Formula & Space group & Case & Theory & Remark & Formation energy [eV] \\
\hline
Zn$_{3}$GeO$_{4}$ & R3m & neutral Li interstitial defect, 32-atom cell, from the pure elements & rev-vdW-DF2 & doubtful: the cells may differ in a second way, such as a distortion that only some of them made, so their differences needn't come from the stated change & -2.5 \\